Calculated properties

DFT-r2SCAN run on Pd3AgGa2 (P4/mmm) finished: real part of the relative permittivity at 633 nm = -7.6, optical dielectric constant (imaginary part, 633 nm) = 11
DFT-r2SCAN run on GdZnAl intermetallic (P6_3/mmc, #194) finished: real part of the relative permittivity at 633 nm = 0.12, optical dielectric constant (imaginary part, 633 nm) = 16
DFT-r2SCAN run on YZrCo4 intermetallic (F-43m, #216) finished: real part of the relative permittivity at 633 nm = 2.1, optical dielectric constant (imaginary part, 633 nm) = 31
DFT-r2SCAN run on hexagonal Fe3Sn finished: real part of the relative permittivity at 633 nm = 0.31, optical dielectric constant (imaginary part, 633 nm) = 17
DFT-r2SCAN run on Cu7Ge3 (copper germanide) (C2/m, #12) finished: real part of the relative permittivity at 633 nm = -15, optical dielectric constant (imaginary part, 633 nm) = 16
DFT-r2SCAN run on SrCaGaSn (Amm2) finished: real part of the relative permittivity at 633 nm = 6.0, optical dielectric constant (imaginary part, 633 nm) = 19
DFT-r2SCAN run on La3Pd4As4 (lanthanum palladium arsenide) (Immm, #71) finished: real part of the relative permittivity at 633 nm = 4.9, optical dielectric constant (imaginary part, 633 nm) = 15
DFT-r2SCAN run on MnNi6Al intermetallic (P4/mmm, #123) finished: real part of the relative permittivity at 633 nm = -0.65, optical dielectric constant (imaginary part, 633 nm) = 33
DFT-r2SCAN run on Y3Pt12Ga (P4/mmm) finished: real part of the relative permittivity at 633 nm = 15, optical dielectric constant (imaginary part, 633 nm) = 22
DFT-r2SCAN run on Mn2FeB2 (manganese iron boride) (P4/mbm, #127) finished: real part of the relative permittivity at 633 nm = -5.6, optical dielectric constant (imaginary part, 633 nm) = 23
DFT-r2SCAN run on SrNi2Ir intermetallic (R3m, #160) finished: real part of the relative permittivity at 633 nm = -6.1, optical dielectric constant (imaginary part, 633 nm) = 15
DFT-r2SCAN run on Y3Mg3IrCu2 (P-62m) finished: real part of the relative permittivity at 633 nm = -8.9, optical dielectric constant (imaginary part, 633 nm) = 15
DFT-r2SCAN run on SrNbO3 (strontium niobium oxide) (P4/mbm, #127) finished: real part of the relative permittivity at 633 nm = -1.5, optical dielectric constant (imaginary part, 633 nm) = 0.32
r2SCAN+U run on MnRhO4 (Cmmm) finished: real part of the relative permittivity at 633 nm = 9.3, optical dielectric constant (imaginary part, 633 nm) = 9.7
DFT-r2SCAN run on Hf2Al3 intermetallic (P4/m, #83) finished: real part of the relative permittivity at 633 nm = 2.2, optical dielectric constant (imaginary part, 633 nm) = 23
DFT-r2SCAN run on Hf8C3N3S2 (P-3m1) finished: real part of the relative permittivity at 633 nm = -6.7, optical dielectric constant (imaginary part, 633 nm) = 18
DFT-r2SCAN run on Y2MnAl3 intermetallic (R-3m, #166) finished: real part of the relative permittivity at 633 nm = -4.4, optical dielectric constant (imaginary part, 633 nm) = 19
r2SCAN+rVV10 run on SrCa2Ni (Cmcm) finished: real part of the relative permittivity at 633 nm = -8.6, optical dielectric constant (imaginary part, 633 nm) = 12
DFT-r2SCAN run on DyNiAl intermetallic (P-62m, #189) finished: real part of the relative permittivity at 633 nm = 2.8, optical dielectric constant (imaginary part, 633 nm) = 21
DFT-r2SCAN run on VCr3Al2 intermetallic (P4mm, #99) finished: real part of the relative permittivity at 633 nm = 12, optical dielectric constant (imaginary part, 633 nm) = 22
DFT-r2SCAN run on W2Ru6B (Fm-3m) finished: real part of the relative permittivity at 633 nm = -1.4, optical dielectric constant (imaginary part, 633 nm) = 53
DFT-r2SCAN run on TiTaNbW (F-43m) finished: real part of the relative permittivity at 633 nm = -0.05, optical dielectric constant (imaginary part, 633 nm) = 15
DFT-r2SCAN run on YZrRuIr intermetallic (F-43m, #216) finished: real part of the relative permittivity at 633 nm = -2.5, optical dielectric constant (imaginary part, 633 nm) = 15
DFT-r2SCAN run on SrPt3Zn2 intermetallic (P6/mmm, #191) finished: real part of the relative permittivity at 633 nm = -1.1, optical dielectric constant (imaginary part, 633 nm) = 20
DFT-r2SCAN run on Ti2FeAl intermetallic (P4/mmm, #123) finished: real part of the relative permittivity at 633 nm = 8.1, optical dielectric constant (imaginary part, 633 nm) = 23
DFT-r2SCAN run on LaYInGa intermetallic (P4mm, #99) finished: real part of the relative permittivity at 633 nm = -4.0, optical dielectric constant (imaginary part, 633 nm) = 26
DFT-r2SCAN run on Zr2AuIn (P4/mmm) finished: real part of the relative permittivity at 633 nm = -0.76, optical dielectric constant (imaginary part, 633 nm) = 13
DFT-r2SCAN run on Sc2PdCu2 intermetallic (P4/mbm, #127) finished: real part of the relative permittivity at 633 nm = -6.8, optical dielectric constant (imaginary part, 633 nm) = 10
DFT-r2SCAN run on CaEuCu2Sb2 (calcium europium copper antimonide) (P-3m1, #164) finished: real part of the relative permittivity at 633 nm = 23, optical dielectric constant (imaginary part, 633 nm) = 16
DFT-r2SCAN run on La2NiCuZn4 intermetallic (Amm2, #38) finished: real part of the relative permittivity at 633 nm = -1.5, optical dielectric constant (imaginary part, 633 nm) = 29
DFT-r2SCAN run on ZrFe4Zn intermetallic (F-43m, #216) finished: real part of the relative permittivity at 633 nm = -0.32, optical dielectric constant (imaginary part, 633 nm) = 21
DFT-r2SCAN run on Sc3ZnO (scandium zinc oxide) (Cmcm, #63) finished: real part of the relative permittivity at 633 nm = -0.98, optical dielectric constant (imaginary part, 633 nm) = 13